DFT results

gaseous ZrCp2Me, name: bis(cyclopentadienyl)(methyl)zirconium | ωB97M-V//ωB97X-D3(BJ) (remark: not checked against measurements; a ground state's spin is unsure) | adiabatic electron affinity: 0.17 eV | anion vertical detachment energy: 0.22 eV
gaseous OSiMe3, name: trimethylsiloxyl radical | PBE0-D3(BJ)//ωB97X-D3(BJ) (remark: this method's mean absolute error is over its lab check's limit) | adiabatic electron affinity: 2.74 eV
gaseous Si(iBu)Cl, name: chloro(isobutyl)silicon | ωB97M-V//ωB97X-D3(BJ) (remark: not checked against measurements) | adiabatic electron affinity: 0.82 eV
gaseous CH2=CMeCOOMe, name: methyl methacrylate | CCSD(T)//ωB97X-D3(BJ) (remark: the ion is at best metastable) | adiabatic electron affinity: -0.22 eV
gaseous SbH2(NHMe), name: dihydrido(methylamido)antimony | ωB97M-V//ωB97X-D3(BJ) (remark: not checked against measurements; the ion is at best metastable) | adiabatic electron affinity: -0.35 eV | anion vertical detachment energy: 0.74 eV
gaseous HfCp, name: (cyclopentadienyl)hafnium | ωB97M-V//ωB97X-D3(BJ) (remark: not checked against measurements; more diffuse functions might bind the anion more) | adiabatic electron affinity: 0.23 eV | anion vertical detachment energy: 0.19 eV
gaseous Mo(NtBu)2(OH)2, name: bis(tert-butylimido)dihydroxomolybdenum | B2GP-PLYP-D3(BJ)//ωB97X-D3(BJ) (remark: not checked against measurements) | adiabatic electron affinity: 0.44 eV | anion vertical detachment energy: 1.48 eV
gaseous Cu(nacnac)(CO), name: carbonyl(N,N'-dimethyl-2,4-pentanediiminato)copper | PBE0-D3(BJ)//ωB97X-D3(BJ) (remark: not checked against measurements; more diffuse functions might bind the anion more; the ion is at best metastable) | adiabatic electron affinity: -0.18 eV | anion vertical detachment energy: 0.09 eV